Task: estimate the r2SCAN+rVV10 result for spinel MgIn₂Se₄.
Answer: mean Bader basin volume (Mg) 7.1 Å³, mean Bader basin volume (In) 16.4 Å³ and mean Bader basin volume (Se) 34.9 Å³

Task: estimate the r2SCAN+U result for MnInO₃ (P6₃/mmc, #194).
Answer: mean Bader basin volume (Mn) 8.9 Å³, mean Bader basin volume (In) 11.6 Å³ and mean Bader basin volume (O) 12.6 Å³

Task: estimate the DFT (r2SCAN) result for La₂InN₃ (C2/c, #15).
Answer: mean Bader basin volume (La) 20.2 Å³, mean Bader basin volume (In) 15.2 Å³ and mean Bader basin volume (N) 16.2 Å³

Task: estimate the DFT (r2SCAN) result for Na₅Er₄Si₄O₁₆F (I4̄, #82).
Answer: mean Bader basin volume (Na) 8.3 Å³, mean Bader basin volume (Er) 12.1 Å³, mean Bader basin volume (Si) 2.7 Å³, mean Bader basin volume (O) 15.0 Å³ and mean Bader basin volume (F) 11.3 Å³

Q: What does r2SCAN+U give for C₁₆H₁₂N₄O₂₂Rb₂U (P1̄, #2)?
A: The mean Bader basin volume (Rb) is 27.2 Å³, the mean Bader basin volume (U) is 14.9 Å³, the mean Bader basin volume (C) is 6.2 Å³, the mean Bader basin volume (O) is 17.6 Å³, the mean Bader basin volume (N) is 14.2 Å³ and the mean Bader basin volume (H) is 1.7 Å³.

Task: estimate the DFT (r2SCAN) result for NbMn₄Pt (F4̄3m, #216).
Answer: mean Bader basin volume (Nb) 14.6 Å³, mean Bader basin volume (Mn) 11.9 Å³ and mean Bader basin volume (Pt) 21.1 Å³

Q: What does DFT (r2SCAN) give for Y2Ni2Sn (P4/mbm)?
A: The mean Bader basin volume (Y) is 15.4 Å³, the mean Bader basin volume (Ni) is 19.6 Å³ and the mean Bader basin volume (Sn) is 29.0 Å³.

Q: What does DFT (r2SCAN) give for ScRh₆As₄ (P6̄m2, #187)?
A: The mean Bader basin volume (Sc) is 11.4 Å³, the mean Bader basin volume (Rh) is 15.9 Å³ and the mean Bader basin volume (As) is 15.1 Å³.

Task: estimate the DFT (r2SCAN) result for kotulskite (PdTe).
Answer: mean Bader basin volume (Pd) 17.8 Å³ and mean Bader basin volume (Te) 25.7 Å³

Task: estimate the DFT (r2SCAN) result for Cr2MnGeN (Pmm2).
Answer: mean Bader basin volume (Cr) 11.0 Å³, mean Bader basin volume (Mn) 11.0 Å³, mean Bader basin volume (Ge) 21.0 Å³ and mean Bader basin volume (N) 9.9 Å³

Q: What does DFT (r2SCAN) give for SrCaCuS3 (Cmcm)?
A: The mean Bader basin volume (Sr) is 19.1 Å³, the mean Bader basin volume (Ca) is 12.8 Å³, the mean Bader basin volume (Cu) is 13.2 Å³ and the mean Bader basin volume (S) is 30.2 Å³.

Q: What does DFT (r2SCAN) give for ScFe4Si2 (Pnnm)?
A: The mean Bader basin volume (Sc) is 10.7 Å³, the mean Bader basin volume (Fe) is 12.5 Å³ and the mean Bader basin volume (Si) is 15.9 Å³.